| crystal | space group | theory | result |
|---|---|---|---|
| BaH4I2O10·2H2O | C2/c | r2SCAN | number of electrons in occupied 5p states per Ba atom 6.0; occupied Ba 5p band center relative to the valence band maximum -9.71 eV; number of electrons in occupied 1s states per H atom 0.3; occupied H 1s band center relative to the valence band maximum -6.27 eV; number of electrons in occupied 5p states per I atom 1.6; occupied I 5p band center relative to the valence band maximum -6.10 eV |
| neptunium vanadium fluoride (NpVF6) | Fm-3m | r2SCAN+U | Np-site μ_spin magnitude (incl. SOC) 2.57 μB; V-site μ_spin magnitude (incl. SOC) 2.17 μB; total ms (with SOC) 5.86 μB per formula unit |
| potassium gold bismuth antimonide (K4Au2BiSb) | Amm2 | r2SCAN+rVV10 | number of electrons in occupied 3p states per K atom 6.0; occupied K 3p band center relative to the valence band maximum -14.77 eV; number of electrons in occupied 5d states per Au atom 9.8; occupied Au 5d band center relative to the valence band maximum -3.65 eV; number of electrons in occupied 6s states per Bi atom 1.8; occupied Bi 6s band center relative to the valence band maximum -10.20 eV |
| intermetallic La2YGa4 | Immm | r2SCAN | abs. cross section per particle volume (small sphere in water, 400–700 nm) 16 μm²/μm³; abs. cross section per particle volume (small sphere in water, 700–1350 nm) 5.5 μm²/μm³ |
| Y12Cu6Bi | Im-3 | r2SCAN | normalized volume derivative of the magnetic moment, (V/M)(dM/dV) -4.46; bulk modulus under hydrostatic loading 54.8 GPa |
| Tl2AgCuCl4 | I-42m | HSE06 | calculated direct gap Eg^dir 2.49 eV; calculated band gap in the presence of spin-orbit coupling 2.05 eV; calculated spin-orbit-corrected direct band-gap energy 2.19 eV |
| intermetallic La2InAl3 | Fmmm | r2SCAN | bulk elastic modulus 62 GPa |
| CrYSeO6 | P-31c | r2SCAN+U | C11 326 GPa; C12 141 GPa; C13 106 GPa; C33 221 GPa; C44 88.0 GPa; C15 28.8 GPa |